Computed values

With HSE06, we obtain for a B vacancy paired with an interstitial H atom in BN (F-43m) (charge -1, spin 1/2, about Cs symmetry, nucleus: N with 3 B at 1.52 to 1.53 Å, with the most spin) a principal component of A(¹⁴N) with the smallest absolute value of 11.6 MHz, a ¹⁴N principal hyperfine coupling constant (middle by magnitude) of 11.7 MHz, a largest-magnitude principal component of the nitrogen-14 hyperfine interaction of 115 MHz and a core spin-polarisation contribution to the ¹⁴N Fermi contact term of -34.3 MHz.
With HSE06, we obtain for Sr at the Al position in w-AlN (charge +1, spin 1, about Cs symmetry, nucleus: N with 3 Al at 1.90 to 1.94 Å and 1 Sr at 2.30 Å, with the most spin, mean of 2 alike) a principal component of A(¹⁴N) with the smallest absolute value of -5.69 MHz, a ¹⁴N principal hyperfine coupling constant (middle by magnitude) of -5.94 MHz, a largest-magnitude principal component of the nitrogen-14 hyperfine interaction of 48.7 MHz and a core spin-polarisation contribution to the ¹⁴N Fermi contact term of -18.2 MHz.